Computed values

Task: estimate the MACE-MPA-0+D3(BJ) (machine-learned potential) result for Zr2SSe3 (space group P3m1) (remark: without LO-TO splitting).
Answer: highest-frequency Γ mode without LO–TO splitting 302 cm-1

Q: What does EAM (force field) give for PtAgCu2 (space group Pmm2) (remark: without LO-TO splitting)?
A: The highest-frequency Γ mode without LO–TO splitting is 242 cm-1.

Q: What does SevenNet-l3i5+D3(BJ) (machine-learned potential) give for the lanthanum scandium aluminum oxide La<sub>2</sub>ScAlO<sub>6</sub> (space group R-3) (remark: without LO-TO splitting)?
A: The highest-frequency Γ mode without LO–TO splitting is 718 cm-1.

Q: What does GGA-PBEsol give for AuLi (space group Pm-3m) (on the lattice of PdLi) (remark: without LO-TO splitting)?
A: The highest-frequency Γ mode without LO–TO splitting is 439 cm-1.

Q: What does PET-OMat-S (machine-learned potential) give for the copper gold chloride Cu<sub>3</sub>AuCl<sub>4</sub> (space group I4/mmm) (remark: without LO-TO splitting)?
A: The highest-frequency Γ mode without LO–TO splitting is 236 cm-1.

Task: estimate the r²SCAN result for Ti<sub>3</sub>C<sub>2</sub>Ge MAX phase (+1.5% biaxial strain in the (0001) plane) (remark: without LO-TO splitting).
Answer: highest-frequency Γ mode without LO–TO splitting 660 cm-1
Measurements on unstrained Ti3C2Ge (P63/mmc) find a highest zone-centre phonon of 664 cm⁻¹ (highest Raman-active mode, A1g, Raman spectroscopy).

Task: estimate the PET-OMat-S (machine-learned potential) result for TiVO4 (space group I-4m2) (remark: without LO-TO splitting).
Answer: highest-frequency Γ mode without LO–TO splitting 594 cm-1

Task: estimate the MACE-MPA-0 (machine-learned potential) result for MgHgSe2 (space group R3m) (remark: without LO-TO splitting).
Answer: highest-frequency Γ mode without LO–TO splitting 262 cm-1